DFT results

formula & system & functional & shortest Ta-Ta distance within the cluster [Å] & shortest distance to a surface Ni atom [Å] & net Bader charge on the cluster [e] & net Hirshfeld spin moment on the cluster [μB] & adhesion energy against the free cluster frozen in this shape (positive if bound) [eV] \\
\hline
4-atom Ta cluster on the bare NiAl(110) surface & minimum-energy surface-parallel geometry & r²SCAN+rVV10 & 2.54 & 2.35 & -0.26 & 0.0 & 11.82 \\